Calculated properties

According to HSE06, NaLi3Be2F8 [#51] has a computed smallest valence-to-conduction band separation at the same k-point of 10.06 eV. At the r2SCAN level, TlInF6 [R-3] shows a computed smallest valence-to-conduction band separation at the same k-point of 3.48 eV. According to HSE06, Mn2Si13C11N4 [#36] has a computed smallest valence-to-conduction band separation at the same k-point of 3.67 eV. At the r2SCAN+rVV10 level, Hg3Cd5As4Br4 [P2/m] shows a computed smallest valence-to-conduction band separation at the same k-point of 1.29 eV. According to HSEsol, IrAlSi6 [#148] has a computed smallest valence-to-conduction band separation at the same k-point of 1.41 eV, a ρ_calc of 5.07 g/cm3 and an E_compound − E_competing phases of 54 meV per atom. According to r2SCAN, ferroselite (FeSe2) has a computed smallest valence-to-conduction band separation at the same k-point of 1.31 eV. According to HSE06, Rb2ZnSnTe4 [#15] has a computed smallest valence-to-conduction band separation at the same k-point of 1.36 eV and a computed Eg^SOC of 1.18 eV. Measurements on RuAsS (P21/c) find an optical gap of 1.2 eV (arsenopyrite type, 298 K, approximate, diffuse reflectance) and a density of 7.08 g/cm³ (arsenopyrite type, 298 K, X-ray density). At the HSE06 level, ruarsite (RuAsS) [#14] shows a computed smallest valence-to-conduction band separation at the same k-point of 2.02 eV, a computed Eg^SOC of 1.56 eV, a ρ_calc of 7.24 g/cm3 and an E_compound − E_competing phases of 12 meV per atom. According to r2SCAN+rVV10, GeIrS [#14] has a computed smallest valence-to-conduction band separation at the same k-point of 1.12 eV. According to HSE06, Pt3IrS8 [#10] has a computed smallest valence-to-conduction band separation at the same k-point of 1.04 eV. At the HSE06 level, Sr8Be2GeSi5B4O28 [#1] shows a computed smallest valence-to-conduction band separation at the same k-point of 6.62 eV. At the HSE06 level, La3In5O12 [#230] shows a computed smallest valence-to-conduction band separation at the same k-point of 3.71 eV, a ρ_calc of 6.61 g/cm3 and an E_compound − E_competing phases of 27 meV per atom. According to HSE06, PbMgSc4S8 [#216] has a computed smallest valence-to-conduction band separation at the same k-point of 1.92 eV, a ρ_calc of 3.41 g/cm3 and an E_compound − E_competing phases of 48 meV per atom. According to HSE06, orthorhombic perovskite BaHfS3 has a computed smallest valence-to-conduction band separation at the same k-point of 2.04 eV. At the r2SCAN level, Suzuki phase Li6MgBr8 shows a computed smallest valence-to-conduction band separation at the same k-point of 5.57 eV. According to HSE06, Zn2GeSiAs4 [#121] has a computed smallest valence-to-conduction band separation at the same k-point of 0.61 eV.